tetragonal CsW<sub>10</sub>Si<sub>16</sub>Sb<sub>2</sub> (space group P4/mmm)
functional: a learned potential, on a structure that the potential relaxed and DFT didn't
V<sub>MLIP</sub> (MLIP-relaxed geometry, not DFT-relaxed): 16.23 Å³/atom
E<sub>f</sub> (MLIP energy and geometry, not DFT-relaxed): -0.172 eV atom⁻¹
MLP-predicted formation energy with respect to competing phases for a structure relaxed by the MLP only, without DFT: 115 meV atom⁻¹